Zn3(AsO4)2 (space group P21/c) by r2SCAN+rVV10 => computed band gap 2.77 eV
HgZnSi2P4 (space group I-4) by hybrid DFT (HSE06) => computed least direct gap 2.24 eV, computed band gap with spin-orbit coupling 2.20 eV
Y$_{2}$PdSe (space group R$\bar{3}$m, No. 166) by r2SCAN+rVV10 => volume 24.1 Å³/atom
MoO$_{3}$-II (space group P2$_{1}$/m, No. 11) by r2SCAN+D4 => lattice thermal conductivity in r2SCAN with dispersion forces at 300 K in the best direction 12.7 W/(m K)
Ruddlesden-Popper Sr$_{4}$Fe$_{3}$O$_{10}$ by r2SCAN+U => volume 12.1 Å³/atom
Sr$_{3}$Ge$_{2}$O$_{7}$ (space group I4/mmm, No. 139) by r2SCANh => electronic permittivity 3.74, lowest optical vibration at Γ 106 cm⁻¹, highest vibration at Γ, with the longitudinal shift 732 cm⁻¹
monoclinic Y$_{2}$O$_{3}$ by hybrid DFT (HSE06) => computed least direct gap 5.82 eV, computed band gap with spin-orbit coupling 5.60 eV; vs expt.: Y2O3 (Ia-3): band gap = 5.6 eV (approximate value); Y2O3 (cubic, Ia-3): band gap = 5.6 eV
LiInTe$_{2}$ (space group I$\bar{4}$2d, No. 122) by an independent-particle absorption spectrum (r2SCAN, shifted to HSE06's gap) => computed height of the onset of absorption above the band gap 0.06 eV, birefringence at 589 nm 0.004, refractive index at 589 nm 2.87
HfCuCd2 (space group I4/mmm) by DFT (r2SCAN) => net moment 0.00 μB/atom
double perovskite Ca$_{2}$MnReO$_{6}$ by DFT (r2SCAN) => net moment 0.00 μB/atom
Pd$_{8}$Se (space group I4/mmm, No. 139) by r2SCAN+rVV10 => volume 14.9 Å³/atom
tetradymite-type Sb2Te2Se (space group R-3m), temperature: 300 by HSE06+D3 => share of the heat-carrying phonons' scattering that is by four-phonon collisions at 300 K by the Boltzmann equation in HSE06 9.5 %, free path beyond which half of the heat is carried at 300 K by the Boltzmann equation in HSE06 21.6 nm